DFT results

4H-silicon carbide (space group P6_3mc), titanium in an interstitial position (Ti_i), 4H polytype, charge +3, spin 1/2, about Cs symmetry, nucleus: C with 4 Si at 1.84 to 1.89 Å, 3.92 Å from the atom with the most spin by r2SCAN on HSE06 geometries (remark: a mean over unlike nuclei or directions; in a test radical the isotropic part was over 25% off the all-electron value) => carbon-13 contact hyperfine coupling 12.4 MHz, dipolar ¹³C hyperfine coupling constant T (A∥ = a_iso + 2T) 1.35 MHz